DFT results

With rev-vdW-DF2//r2SCAN+rVV10, we obtain for the reaction Cu* + Cl* + N2H4(g) → Cu vacancy + CuCl(N2H4)(g) at a top Cu atom (originally bonded to 3 Cl) on CuCl(110) (in-plane supercell area: 1.60 nm2) (remark: not checked against measurements; the whole slab distorted, so it may not be the real surface) an overall reaction energy per removed atom of 0.69 eV.
Calculations on the reaction Co* + 2 Cl* + NMe3(g) → CoCl2(NMe3)(g) at the added Co atom (originally bonded to 4 Cl) on CoCl2(10-14) + 1 CoCl2 unit (in-plane supercell area: 1.49 nm2) with r2SCAN+rVV10 (remark: not checked against measurements) yield an overall reaction energy per removed atom of -0.02 eV.
Calculations on the reaction Ga* + 3 F* + 3 Zn(C2H5)2(g) → Ga vacancy + Ga(C2H5)3(g) + 3 ZnF(C2H5)(g) at a top Ga atom (originally bonded to 5 F) on GaF3(01-12) (5-fold-coordinated site) (in-plane supercell area: 2.01 nm2) with ωB97M-V//r2SCAN+rVV10 (remark: r2SCAN+rVV10 missed its lab check on which materials etch) yield an overall reaction energy per removed atom of 3.76 eV.
Calculations on the reaction Cr* + 3 F* + 3 Al(CH3)3(g) → Cr vacancy + Cr(CH3)3(g) + 3 AlF(CH3)2(g) at a top Cr atom (originally bonded to 5 F) on CrF3(01-12) (5-fold-coordinated site) (in-plane supercell area: 1.27 nm2) with RPBE//r2SCAN+rVV10 (remark: r2SCAN+rVV10 missed its lab check on which materials etch; includes a rearrangement of the surface; its electronic state is in doubt) yield an overall reaction energy per removed atom of 1.87 eV.
Calculations on the reaction Ba* + 2 F* + 2 pyridine(g) → Ba vacancy + BaF2(py)2(g) (py = pyridine) at a top Ba atom (originally bonded to 7 F) on BaF2(111) (in-plane supercell area: 1.48 nm2) with HSE06-D3(BJ)//r2SCAN+rVV10 (remark: not checked against measurements) yield an overall reaction energy per removed atom of 4.48 eV.
With HSE06-D3(BJ)//r2SCAN+rVV10, we obtain for the reaction Ag* + Cl* + THF(g) → Ag vacancy + AgCl(THF)(g) at a top Ag atom (originally bonded to 4 Cl) on AgCl(100) (1.81 nm² cell) (remark: not checked against measurements; the whole slab distorted, so it may not be the real surface) an overall reaction energy per removed atom of 1.96 eV.
With RPBE//r2SCAN+rVV10, we obtain for the reaction Hf* + 4 F* + 3 SiBr4(g) → Hf vacancy + HfFBr3(g) + 3 SiFBr3(g) at a top Hf atom (originally bonded to 6 F; already out on the surface, 6.3 Å from its lattice site) on surface-fluorinated monoclinic HfO2(-111) (F coverage: 18.3 atoms/nm²) (reconstructed surface, 1.31 nm² cell) (remark: r2SCAN+rVV10 missed its lab check on which materials etch; the surface has many rebuilt forms, and lower ones may exist; the surface is metastable, as it has a lower form) an overall reaction energy per removed atom of 0.22 eV.
With r2SCAN+rVV10, we obtain for the reaction Sc* + 3 F* + 3 iPrOH(g) → Sc vacancy + Sc(OiPr)3(g) + 3 HF(g) at a top Sc atom (originally bonded to 5 F) on ScF3(100) (5-fold-coordinated site) (in-plane supercell area: 1.62 nm2) (remark: this method missed its lab check on which materials etch; includes a rearrangement of the surface; the vacancy's form may be peculiar to r2SCAN+rVV10) an overall reaction energy per removed atom of 7.02 eV.
Calculations on the reaction Zr* + 4 F* + 3 H2O(g) → ZrF(OH)3(g) + 3 HF(g) at the added Zr atom (originally bonded to 6 F) on β-ZrF4(100) with one added ZrF4 unit (1.54 nm² cell) with RPBE//r2SCAN+rVV10 (remark: r2SCAN+rVV10 missed its lab check on which materials etch) yield an overall reaction energy per removed atom of 1.60 eV.
With RPBE//r2SCAN+rVV10, we obtain for the etch reaction CdF2(s) + HI(g) → CdFI(g) + HF(g) of solid CdF2 (Fm-3m) (remark: only r2SCAN+rVV10 has a lab check's verdict) an overall reaction energy per removed atom of 0.31 eV.
Calculations on the etch reaction ZnF2(s) + 2 N2H4(g) → ZnF2(N2H4)2(g) of bulk ZnF2 (P42/mnm) with ωB97M-V//r2SCAN+rVV10 (remark: only r2SCAN+rVV10 has a lab check's verdict) yield an overall reaction energy per removed atom of 0.62 eV.
Calculations on the etch reaction Ni(s) + 3 PF3(g) → Ni(PF3)3(g) of bulk Ni (Fm-3m) with rev-vdW-DF2//r2SCAN+rVV10 (remark: only r2SCAN+rVV10 has a lab check's verdict) yield an overall reaction energy per removed atom of -0.42 eV.